Relaxed structures from a DFT study of S on Te's site at the Cd core of the 30° Shockley partial in CdTe (F-43m)

They can include metastable forms and reference structures, such as a clean host or a free molecule. Learned potentials proposed many of the starting structures, and made any amorphous part.

The defect in the dipole's cell (Cd288STe287), relaxed in r2SCAN:
576
Lattice="24.8616 -22.7179 1.0841 23.4425 22.7179 -1.3517 0 0 18.5481" pbc="T T T"
Cd 33.184 11.863 -0.671
Te 30.522 10.882 -0.554
Cd 17.078 11.785 -0.56
Te 17.105 14.655 -0.567
Te 19.809 7.065 -0.49
Te 27.889 7.086 -0.459
Cd 22.486 8.001 -0.45
Cd 30.545 8.058 -0.537
Te 22.477 10.847 -0.487
Cd 25.154 11.801 -0.49
Te 25.173 14.64 -0.461
Cd 19.807 15.558 -0.473
Cd 27.852 15.611 -0.505
Cd 27.958 4.256 -0.366
Te 19.875 18.41 -0.387
Te 27.895 18.444 -0.417
Cd 22.572 19.375 -0.371
Cd 33.538 0.505 -0.162
Cd 17.449 0.376 -0.054
Cd 25.526 0.469 -0.139
Te 20.362 -4.252 0.128
Cd 23.02 -3.309 0.061
Cd 31.113 -3.349 0.106
Te 36.619 -4.211 0.205
Te 17.771 -8.042 0.345
Cd 36.597 -7.094 0.328
Cd 15.047 -3.25 0.346
Cd 12.421 -7.082 0.614
Cd 39.321 -3.374 0.619
Te 9.742 -8.041 0.73
Te 12.402 -4.286 0.691
Te 39.582 -0.496 0.845
Te 47.551 -0.496 0.849
Cd 7.137 -3.284 0.85
Cd 44.899 0.47 0.906
Te 7.227 -0.451 0.967
Cd 4.591 0.498 1.092
Te 4.865 3.332 1.329
Cd 7.59 4.252 1.339
Cd 39.957 4.345 1.291
Te 7.65 7.106 1.442
Te 39.934 7.151 1.398
Cd 37.226 0.75 1.546
Te 13.116 3.181 1.617
Te 37.251 3.502 1.621
Cd 10.369 7.978 1.554
Cd 34.55 8.107 1.602
Te 34.54 10.919 1.633
Cd 13.065 11.787 1.643
Te 15.759 7.042 1.734
Cd 15.775 4.172 1.784
Cd 31.945 4.285 1.849
Te 31.908 7.105 1.774
Cd 18.435 7.989 1.818
Te 18.433 10.85 1.767
Te 26.505 10.864 1.828
Cd 21.12 11.778 1.827
Cd 29.176 11.831 1.769
Te 21.147 14.629 1.846
Te 29.183 14.659 1.806
Te 21.265 3.305 1.936
Te 23.859 7.08 1.875
Cd 26.528 8.029 1.858
Cd 23.833 15.583 1.858
Te 23.887 18.425 1.944
Cd 26.576 19.4 1.907
Cd 13.591 0.308 1.989
Te 29.319 3.288 1.955
Cd 23.931 4.241 1.967
Te 26.893 -0.49 2.184
Te 34.873 -0.513 2.198
Cd 21.512 0.476 2.174
Cd 29.544 0.463 2.154
Te 18.876 -0.484 2.259
Cd 24.388 -18.448 2.441
Te 24.389 -4.256 2.382
Te 32.496 -4.271 2.443
Cd 27.057 -3.324 2.371
Te 21.698 -19.424 2.511
Te 24.466 -15.612 2.529
Cd 27.155 -14.66 2.502
Te 27.175 -11.817 2.525
Cd 29.863 -10.889 2.541
Te 21.787 -8.031 2.542
Te 29.851 -8.039 2.496
Cd 24.458 -7.09 2.484
Cd 35.186 -3.382 2.489
Cd 19.011 -3.309 2.453
Cd 19.175 -14.627 2.617
Te 35.242 -11.869 2.623
Cd 21.824 -10.859 2.567
Cd 32.538 -7.133 2.552
Te 16.376 -4.291 2.629
Te 19.148 -11.81 2.664
Te 37.941 -8.054 2.659
Cd 16.426 -7.101 2.672
Cd 13.776 -10.858 2.849
Te 13.759 -8.05 2.914
Cd 40.637 -7.15 2.851
Te 40.685 -4.281 2.933
Cd 43.403 -3.372 3.016
Cd 11.126 -3.283 3.038
Cd 8.415 -7.081 3.058
Te 8.44 -4.262 3.15
Te 43.57 -0.522 3.222
Cd 40.96 0.508 3.209
Te 11.185 -0.478 3.333
Cd 8.574 0.529 3.27
Te 3.243 -0.475 3.397
Cd 0.592 0.476 3.447
Te 41.172 3.308 3.616
Te 8.943 3.341 3.666
Cd 38.6 8.102 3.731
Cd 11.714 4.176 3.866
Cd 35.854 4.416 3.949
Te 11.697 7.045 3.898
Te 35.908 7.208 3.923
Te 14.403 10.831 3.977
Cd 33.189 11.862 3.96
Te 17.211 3.285 4.147
Cd 14.394 7.954 4.05
Cd 30.549 8.055 4.095
Te 22.476 10.854 4.149
Te 30.526 10.88 4.079
Cd 17.085 11.771 4.089
Cd 25.154 11.805 4.147
Te 17.115 14.634 4.092
Cd 27.85 15.612 4.131
Te 33.286 3.316 4.183
Cd 19.878 4.23 4.244
Te 19.811 7.08 4.152
Te 27.892 7.084 4.174
Cd 22.49 8.009 4.19
Te 25.169 14.644 4.174
Cd 19.81 15.558 4.169
Te 27.892 18.446 4.215
Te 25.309 3.297 4.294
Cd 27.961 4.253 4.266
Te 19.867 18.41 4.253
Cd 22.565 19.372 4.271
Te 14.906 -0.506 4.498
Te 22.881 -0.479 4.5
Te 30.877 -0.511 4.501
Cd 25.531 0.468 4.49
Cd 33.485 0.513 4.499
Cd 17.526 0.473 4.582
Cd 28.397 -18.447 4.736
Te 28.424 -4.265 4.703
Cd 31.101 -3.35 4.744
Cd 23.029 -3.31 4.697
Te 25.696 -19.408 4.756
Cd 20.416 -18.441 4.84
Te 28.484 -15.602 4.818
Cd 31.186 -14.677 4.85
Cd 25.832 -10.875 4.843
Te 25.808 -8.035 4.807
Cd 28.486 -7.109 4.807
Te 20.375 -4.262 4.77
Te 36.616 -4.213 4.846
Te 20.467 -15.613 4.931
Cd 23.149 -14.652 4.853
Te 23.152 -11.818 4.884
Te 31.21 -11.822 4.863
Cd 33.911 -10.923 4.943
Te 33.913 -8.051 4.879
Cd 20.437 -7.087 4.865
Cd 15.031 -3.285 4.947
Cd 17.808 -10.866 4.993
Te 17.776 -8.05 4.985
Cd 36.595 -7.1 4.962
Te 15.13 -11.804 5.151
Cd 12.425 -7.094 5.251
Cd 39.321 -3.379 5.258
Te 9.743 -8.041 5.366
Te 12.399 -4.288 5.35
Cd 7.136 -3.289 5.479
Te 47.56 -0.5 5.498
Te 7.232 -0.454 5.591
Te 39.596 -0.502 5.557
Cd 44.913 0.466 5.559
Cd 4.591 0.497 5.724
Cd 12.497 0.302 5.831
Te 4.87 3.33 5.965
Cd 7.601 4.245 5.997
Cd 39.948 4.365 5.957
Te 39.932 7.167 6.043
Te 7.654 7.101 6.088
Cd 37.226 0.753 6.189
Te 13.033 3.171 6.186
Cd 10.376 7.958 6.238
Te 37.244 3.508 6.257
Cd 34.543 8.13 6.252
Te 34.54 10.937 6.274
Cd 13.06 11.792 6.282
Cd 15.743 4.078 6.443
Te 15.736 6.978 6.378
Te 31.905 7.114 6.414
Te 18.426 10.828 6.417
Cd 29.178 11.825 6.404
Te 29.18 14.654 6.44
Cd 31.933 4.295 6.492
Te 23.866 7.079 6.51
Cd 18.404 7.961 6.462
Cd 26.534 8.026 6.493
Te 26.507 10.862 6.461
Cd 21.111 11.767 6.467
Te 21.146 14.62 6.487
Cd 23.831 15.579 6.498
Cd 26.577 19.398 6.545
Te 21.276 3.303 6.576
Te 29.31 3.291 6.596
Cd 23.941 4.24 6.605
Te 23.887 18.423 6.582
Te 26.874 -0.492 6.827
Te 34.865 -0.505 6.83
Cd 21.527 0.472 6.808
Cd 29.519 0.466 6.805
Te 18.889 -0.478 6.891
Te 24.387 -4.256 7.025
Cd 27.055 -3.326 7.014
Cd 24.386 -18.45 7.081
Cd 27.153 -14.659 7.137
Te 29.85 -8.037 7.131
Cd 24.457 -7.09 7.125
Te 32.494 -4.267 7.077
Cd 35.182 -3.374 7.128
Cd 18.998 -3.307 7.073
Te 21.697 -19.425 7.153
Te 24.465 -15.613 7.165
Te 27.173 -11.816 7.161
Cd 21.825 -10.857 7.209
Cd 29.861 -10.888 7.176
Te 21.786 -8.03 7.185
Cd 32.537 -7.129 7.184
Cd 19.177 -14.623 7.261
Te 35.244 -11.882 7.273
Te 19.15 -11.807 7.306
Te 37.94 -8.05 7.298
Cd 16.427 -7.085 7.302
Te 16.364 -4.279 7.26
Cd 13.784 -10.86 7.483
Cd 40.636 -7.15 7.495
Te 13.764 -8.05 7.553
Te 40.683 -4.281 7.58
Cd 8.411 -7.086 7.695
Cd 43.4 -3.373 7.661
Cd 11.085 -3.224 7.666
Te 8.425 -4.269 7.786
Te 43.571 -0.524 7.874
Cd 8.639 0.426 7.903
Cd 40.96 0.499 7.926
Te 3.246 -0.476 8.034
Cd 0.593 0.475 8.097
Te 11.229 -0.491 8.155
Te 8.927 3.282 8.312
Te 41.17 3.306 8.267
Cd 38.601 8.101 8.382
Cd 11.7 4.037 8.525
Cd 35.848 4.423 8.582
Te 11.708 6.956 8.551
Te 35.906 7.215 8.564
Te 14.399 10.83 8.611
Cd 33.187 11.863 8.606
Cd 14.377 7.95 8.675
Cd 30.548 8.057 8.739
Te 30.524 10.881 8.719
Cd 17.079 11.781 8.729
Te 17.107 14.649 8.745
Te 17.201 3.232 8.791
Te 33.282 3.323 8.82
Te 19.811 7.064 8.783
Te 27.892 7.085 8.815
Cd 22.488 8 8.822
Te 22.478 10.846 8.784
Cd 25.156 11.799 8.781
Te 25.174 14.639 8.809
Cd 19.808 15.556 8.806
Cd 27.853 15.609 8.765
Te 25.31 3.296 8.937
Cd 19.853 4.21 8.871
Cd 27.961 4.254 8.912
Te 19.872 18.408 8.892
Te 27.896 18.443 8.851
Cd 22.569 19.376 8.908
Te 14.866 -0.558 8.966
Te 22.877 -0.478 9.146
Te 30.872 -0.512 9.14
Cd 25.529 0.467 9.142
Cd 33.475 0.521 9.129
Cd 17.451 0.375 9.219
Te 28.429 -4.265 9.342
Cd 23.019 -3.31 9.336
Te 25.695 -19.408 9.396
Cd 28.396 -18.448 9.368
Te 25.812 -8.035 9.445
Cd 28.49 -7.109 9.446
Te 20.362 -4.252 9.402
Cd 31.107 -3.351 9.386
Cd 20.415 -18.444 9.483
Te 28.48 -15.602 9.454
Cd 23.151 -14.654 9.49
Cd 31.178 -14.669 9.483
Te 23.156 -11.82 9.523
Te 31.21 -11.814 9.499
Cd 25.835 -10.875 9.482
Te 33.913 -8.035 9.514
Cd 20.432 -7.077 9.504
Te 36.617 -4.203 9.484
Te 20.469 -15.617 9.572
Cd 17.807 -10.859 9.632
Cd 33.907 -10.902 9.572
Te 17.771 -8.043 9.62
Cd 36.596 -7.087 9.598
Cd 15.048 -3.25 9.62
Te 15.13 -11.804 9.792
Cd 12.423 -7.083 9.886
Cd 39.323 -3.373 9.905
Te 9.743 -8.041 10.004
Te 12.403 -4.287 9.964
Cd 7.136 -3.285 10.121
Te 47.545 -0.496 10.144
Te 7.226 -0.451 10.239
Cd 44.889 0.464 10.219
Te 39.595 -0.506 10.278
Cd 4.591 0.501 10.359
Te 4.867 3.335 10.6
Cd 7.592 4.257 10.612
Cd 39.953 4.338 10.621
Te 7.654 7.113 10.717
Te 39.934 7.146 10.687
Cd 37.21 0.758 10.813
Cd 10.372 7.989 10.829
Te 13.117 3.182 10.891
Te 37.24 3.51 10.885
Cd 34.547 8.117 10.904
Te 34.539 10.927 10.916
Cd 13.069 11.807 10.919
Te 15.761 7.042 11.01
Te 18.44 10.845 11.049
Cd 29.177 11.831 11.042
Cd 15.776 4.172 11.058
Cd 31.942 4.292 11.14
Te 23.86 7.079 11.147
Te 31.906 7.112 11.057
Cd 18.439 7.984 11.094
Cd 26.529 8.028 11.13
Te 26.507 10.864 11.099
Cd 21.126 11.775 11.101
Te 21.156 14.624 11.12
Te 29.183 14.66 11.078
Cd 23.84 15.579 11.132
Te 21.266 3.304 11.209
Te 29.318 3.29 11.239
Cd 23.932 4.239 11.241
Te 23.896 18.421 11.214
Cd 26.583 19.4 11.179
Cd 13.593 0.308 11.262
Cd 21.513 0.475 11.449
Te 18.877 -0.486 11.534
Te 26.892 -0.489 11.47
Te 34.854 -0.501 11.459
Cd 29.543 0.466 11.46
Cd 27.056 -3.324 11.65
Cd 24.384 -18.449 11.722
Te 24.388 -4.256 11.659
Te 32.506 -4.262 11.718
Cd 19.012 -3.31 11.728
Te 21.694 -19.428 11.798
Te 24.466 -15.613 11.804
Cd 27.155 -14.659 11.778
Te 27.178 -11.815 11.8
Cd 21.824 -10.86 11.845
Cd 29.866 -10.885 11.817
Te 21.787 -8.032 11.818
Te 29.858 -8.034 11.771
Cd 24.457 -7.09 11.761
Cd 32.545 -7.124 11.829
Cd 35.195 -3.363 11.776
Cd 19.174 -14.629 11.901
Te 35.248 -11.856 11.898
Te 19.148 -11.812 11.942
Te 37.947 -8.03 11.934
Cd 16.426 -7.1 11.947
Te 16.376 -4.291 11.904
Cd 13.778 -10.858 12.119
Cd 40.634 -7.106 12.149
Te 13.759 -8.05 12.187
Te 40.679 -4.227 12.249
Cd 8.416 -7.08 12.331
Cd 43.412 -3.368 12.297
Cd 11.126 -3.283 12.31
Te 8.441 -4.261 12.422
Te 43.532 -0.519 12.537
Cd 8.576 0.534 12.538
Te 11.186 -0.477 12.604
Te 3.257 -0.475 12.671
Cd 40.882 0.425 12.731
Cd 0.611 0.481 12.721
Te 8.946 3.346 12.937
Te 41.151 3.255 12.936
Cd 38.592 8.109 13.007
Cd 11.717 4.182 13.139
Cd 35.876 4.385 13.244
Te 11.701 7.053 13.171
Te 35.914 7.183 13.21
Te 14.406 10.842 13.249
Cd 33.185 11.867 13.242
Cd 14.397 7.963 13.323
Te 17.211 3.284 13.421
Te 19.814 7.076 13.426
Cd 30.545 8.06 13.376
Te 22.48 10.851 13.424
Te 30.523 10.884 13.356
Cd 17.088 11.781 13.363
Cd 25.158 11.803 13.421
Te 17.122 14.647 13.367
Te 25.175 14.642 13.448
Cd 19.822 15.556 13.442
Cd 27.854 15.613 13.404
Te 33.296 3.314 13.466
Cd 19.879 4.226 13.517
Cd 27.959 4.256 13.546
Te 27.89 7.087 13.451
Cd 22.492 8.007 13.463
Te 19.885 18.405 13.525
Te 27.897 18.446 13.488
Cd 22.581 19.366 13.543
Te 25.307 3.298 13.571
Te 14.905 -0.506 13.772
Te 22.88 -0.479 13.777
Te 30.916 -0.501 13.791
Cd 25.529 0.47 13.773
Cd 33.537 0.515 13.803
Cd 17.525 0.472 13.855
Te 25.707 -19.404 14.03
Cd 28.406 -18.439 14.008
Te 20.375 -4.262 14.045
Te 28.432 -4.26 13.978
Cd 23.029 -3.309 13.973
Cd 31.109 -3.342 14.018
Cd 20.395 -18.469 14.129
Te 28.493 -15.594 14.092
Cd 23.14 -14.661 14.127
Cd 31.195 -14.662 14.124
Te 31.226 -11.805 14.137
Cd 25.832 -10.875 14.117
Te 25.812 -8.034 14.081
Cd 20.437 -7.087 14.14
Cd 28.49 -7.105 14.081
Te 36.688 -4.127 14.117
Te 20.461 -15.635 14.209
Te 23.152 -11.825 14.159
Cd 33.927 -10.892 14.216
Te 33.947 -8.015 14.151
Cd 36.627 -7.028 14.233
Cd 15.03 -3.285 14.221
Cd 17.806 -10.865 14.269
Te 17.776 -8.05 14.26
Te 15.126 -11.799 14.426
Cd 12.424 -7.092 14.523
Cd 39.372 -3.127 14.546
Te 9.741 -8.037 14.642
Te 12.398 -4.287 14.624
Cd 7.14 -3.287 14.752
Te 47.586 -0.506 14.77
Cd 44.946 0.457 14.824
Te 7.242 -0.452 14.863
S 39.621 -0.484 14.867
Cd 4.604 0.503 14.996
Cd 12.495 0.303 15.103
Te 4.878 3.336 15.238
Cd 39.953 4.397 15.245
Cd 7.608 4.252 15.269
Te 39.93 7.186 15.321
Te 7.66 7.108 15.361
Cd 37.462 0.636 15.451
Te 13.033 3.172 15.458
Te 37.292 3.406 15.515
Cd 10.381 7.969 15.51
Cd 34.546 8.12 15.529
Te 34.539 10.928 15.55
Te 15.737 6.979 15.649
Cd 13.065 11.811 15.552
Cd 15.743 4.079 15.716
Te 31.905 7.113 15.69
Cd 18.406 7.959 15.734
Te 18.431 10.826 15.685
Te 26.506 10.864 15.738
Cd 21.116 11.765 15.74
Cd 29.176 11.829 15.681
Te 29.18 14.657 15.717
Cd 31.939 4.293 15.77
Te 23.863 7.08 15.786
Cd 26.531 8.029 15.769
Te 21.152 14.617 15.762
Cd 23.837 15.576 15.772
Cd 26.585 19.398 15.819
Te 21.273 3.303 15.852
Te 29.314 3.292 15.872
Cd 23.937 4.241 15.879
Te 23.897 18.419 15.857
Te 26.887 -0.489 16.103
Te 35.005 -0.485 16.095
Cd 21.523 0.472 16.082
Cd 29.535 0.467 16.083
Te 18.886 -0.479 16.165
Te 24.39 -4.254 16.299
Te 32.512 -4.256 16.347
Cd 18.996 -3.307 16.347
Cd 27.058 -3.323 16.287
Te 21.713 -19.433 16.428
Cd 24.395 -18.444 16.353
Te 24.468 -15.609 16.438
Cd 27.157 -14.655 16.41
Te 27.179 -11.811 16.434
Cd 29.866 -10.88 16.448
Te 29.861 -8.029 16.403
Cd 24.46 -7.089 16.398
Cd 35.197 -3.361 16.389
Cd 19.182 -14.623 16.534
Te 35.251 -11.869 16.545
Cd 21.827 -10.857 16.481
Te 21.789 -8.03 16.459
Cd 32.549 -7.12 16.453
Te 16.362 -4.279 16.534
Te 19.152 -11.807 16.58
Te 37.945 -8.027 16.565
Cd 16.425 -7.084 16.576
Cd 40.63 -7.095 16.743
Cd 13.777 -10.856 16.757
Te 13.761 -8.047 16.826
Te 40.684 -4.215 16.82
Cd 43.42 -3.367 16.926
Cd 11.085 -3.223 16.941
Cd 8.411 -7.082 16.972
Cd 40.917 0.435 16.986
Te 8.425 -4.266 17.062
Te 43.553 -0.518 17.111
Cd 8.641 0.428 17.179
Te 3.263 -0.477 17.306
Te 11.231 -0.49 17.429
Cd 0.615 0.479 17.365
Te 41.17 3.246 17.509
Te 8.927 3.283 17.586
Cd 38.588 8.114 17.655
Cd 11.701 4.038 17.797
Cd 35.886 4.366 17.829
Te 11.709 6.957 17.822
Te 35.914 7.169 17.824
Cd 14.378 7.951 17.945
Te 14.399 10.83 17.878
Te 17.199 3.233 18.065
Te 33.301 3.307 18.086
Cd 19.851 4.211 18.147
Te 14.865 -0.558 18.241
Te 25.307 3.298 18.21
Te 22.875 -0.477 18.419
Te 30.918 -0.509 18.401
Cd 28.404 -18.445 18.642
Te 28.435 -4.262 18.613
Te 25.704 -19.405 18.667
Cd 20.402 -18.461 18.744
Te 28.482 -15.6 18.727
Te 25.814 -8.035 18.718
Cd 28.493 -7.108 18.717
Te 20.467 -15.63 18.842
Cd 23.147 -14.659 18.763
Cd 31.18 -14.668 18.756
Te 23.156 -11.823 18.795
Te 31.21 -11.814 18.771
Cd 25.835 -10.875 18.754
Cd 33.908 -10.903 18.847
Te 33.913 -8.036 18.787
Cd 20.432 -7.077 18.776
Cd 17.805 -10.859 18.904
Te 15.125 -11.796 19.065
